DFT results

Formula; System; Theory; Remark; Binding energy E_b of the chlorine 2p3/2 level with respect to the vacuum level of the surface without adsorbates (calibrated to one measured line) [eV]
hydroxylated monoclinic HfO2(001), with 7.6 bridging OH per nm²; "Cl atom (in Cl5Si2; bonded to Si; Cl-Si 2.23 Å) of the adsorbed product of the step O-H* + Si2Cl6 → O-Si(SiCl3)Cl2* + HCl (SiCl3 = trichlorosilyl), coverage 0.95 per nm²"; PBEsol ΔSCF on r2SCAN+rVV10 geometries; "its lab check passed, but had no case like this; the product may have lower forms"; 203.21